[PET-OMAD-S (machine-learned potential)] Pb8Te7Se [Fmm2, No. 42]: transverse acoustic velocity vT in polycrystalline form = 1.320 km s⁻¹, Debye temperature from elastic constants = 137.1 K
[PET-MAD-S 1.6 (machine-learned potential)] Hf4NbMoC4N2 [C2]: transverse acoustic velocity vT in polycrystalline form = 3.510 km s⁻¹, Debye temperature from elastic constants = 513.8 K
[r2SCAN meta-GGA] Y2TaNbN4O2 [C2, No. 5]: transverse acoustic velocity vT in polycrystalline form = 3.478 km s⁻¹, Debye temperature from elastic constants = 499.6 K
[MACE-MPA-0 (machine-learned potential)] gadolinium yttrium carbide (GdY3C8) [Immm, No. 71]: transverse acoustic velocity vT in polycrystalline form = 2.790 km s⁻¹, Debye temperature from elastic constants = 386.0 K
[SevenNet-0+D3(BJ) (machine-learned potential)] calcium aluminum chromium fluoride (Ca2AlCrF10) [P-1, No. 2]: transverse acoustic velocity vT in polycrystalline form = 3.251 km s⁻¹, Debye temperature from elastic constants = 447.1 K
[rigid-ion Morse (force field)] Ba2SrZn3O6 [C2]: transverse acoustic velocity vT in polycrystalline form = 2.291 km s⁻¹, Debye temperature from elastic constants = 300.9 K
[DFT (PBEsol)] Mo8AlCdGe2C4 [Imm2, No. 44]: transverse acoustic velocity vT in polycrystalline form = 3.543 km s⁻¹, Debye temperature from elastic constants = 496.0 K
[DFT (PBEsol)] yttrium iron germanide (YFeGe) [I4/mmm, No. 139]: transverse acoustic velocity vT in polycrystalline form = 2.974 km s⁻¹, Debye temperature from elastic constants = 376.2 K